DFT results

* triclinic AgBi3Se6 [P-1, No. 2]: HSE03 density of states within about 0.2 eV of the Fermi energy 0.215 states/eV per atom
* Co2MnNiB2 [Fmm2], +2.25% shear strain between [001] and [100]: optB86b-vdW density of states within about 0.2 eV of the Fermi energy 0.965 states/eV per atom, spin polarization near the Fermi level -38.92 %, maximum atom-resolved spin moment 2.629 Bohr magnetons